compound, space group, case, method, remark, result
C10H8ClP3, "P-1, no. 2", -, PBEsol+D3, -, direction-averaged hole mass mh (harmonic mean) 1.954 m_0
hexagonal WC, P-6m2, -, MS1, -, average DOS within approximately ±0.2 eV of the Fermi level 0.139 states/eV per atom
SnPb3SeTe2S, "C2, no. 5", -, r²SCAN50, doubtful: it includes the strain energy of another functional's geometry, total energy with respect to the Pmm2 configuration with 46% unlike-atom pairs -18.88 meV/atom
CdCa2O3, "P-3m1, no. 164", lattice parameters set to Ca2MgO3 values, HSE06, -, calculated VBM–CBM gap 4.43 eV